Computed values

[Al(C<sub>3</sub>H<sub>2</sub>O<sub>4</sub>)(H<sub>2</sub>O)<sub>4</sub>]⁺(aq) = [Al(C<sub>3</sub>H<sub>2</sub>O<sub>4</sub>)(OH)(H<sub>2</sub>O)<sub>3</sub>](aq) + H⁺(aq), ligand, in any protonation state: malonate by PBE0-D3(BJ)/SMD//B3LYP-D4 with 12 explicit outer waters (remark: the same calculation in ωB97M-V/SMD missed its lab check; the method's mean absolute error on like measurements is 2.2 log units) → acid dissociation constant (pKa) at 25 °C 6.8
HfSiO4 in I41/amd, Al on Si's site, charge 0, spin 1/2, about Cs symmetry, nucleus: O with 1 Si at 1.63 Å and 2 Hf at 2.12 to 2.27 Å, 2.8 Å from the atom with the most spin, mean of 2 alike by r2SCAN on HSE06 geometries (remark: a lower, rearranged state exists) → oxygen-17 quadrupole coupling constant (QCC) -2.44 MHz, integrated spin magnetization in the atom's Voronoi volume 0.027 electrons
SiO<sub>2</sub> glass with six Si atoms per OH group (represented by Si<sub>36</sub>O<sub>75</sub>H<sub>6</sub>), one NH3 molecule, at one cell's bottleneck, in a ring of 10 Si and 10 O atoms, centred 2.37 Å from the nearest atom of the undisturbed glass, closest contact H to O 1.88 Å by r2SCAN on r2SCAN+rVV10 geometries (remark: not checked against measurements; the glass is a bond-switching model; a lower path may be missing) → activation energy of permeability (peak of the lowest-barrier path across the glass, gas-phase reference) 0.43 eV, migration energy E<sub>m</sub> (deepest site to the peak of the lowest-barrier path across the glass) 0.94 eV
gaseous CdS⁻, doublet, anion of: cadmium monosulfide by ωB97X-D3(BJ) → Cd–S distance 2.321 angstrom
NH<sub>3</sub> adsorbate on a clean CoSi<sub>2</sub>(111) substrate ending in a Si/Co/Si trilayer, coverage 0.91 per nm², intact by r2SCAN+rVV10 → d<sub>min</sub>(N_ads-Si_surf) 1.95 angstrom, largest change in N-H bond length on adsorption 0.007 angstrom
perovskite LaLuO3, stress-free, space group Pnma by r2SCAN+rVV10 (remark: not checked against measurements; 4f levels left out) → O character of the VBM 0.87, Lu character of the VBM 0.07, La character of the VBM 0.05, CBM La fraction 0.70, CBM Lu fraction 0.27
bare Cu(111), reaction Ru(tmm)(CO)3 → Ru(tmm)(CO)2* + CO* (Ru(tmm)(CO)3 = tricarbonyl(trimethylenemethane)ruthenium) at a full inhibitor layer of 1-octanethiol (bound by OctSH → C8H17S* + ½ H2; 6.1 per nm²), less one molecule per cell,, 1.48 nm² cell, gas at 10 Pa by transition-state theory on optB88-vdW//r2SCAN+rVV10 (remark: not checked against measurements; a higher saddle may lie on the way; an unconfirmed saddle; the inhibitors move aside, over an unknown barrier; with estimated vibrations) → log10 of the rate constant from the adsorbed state in s⁻¹ at 250 °C -20.5
gas-phase reaction CH3CH(CH3)NCHCHO → CH3C(CH3)NCHCHO + H by a collision-limit estimate on PBE0-D3(BJ) with Lindemann falloff (remark: not checked against measurements) → log10 of the upper-bound first-order rate constant (s⁻¹) at 300 °C under 100 Pa of N<sub>2</sub> -10.0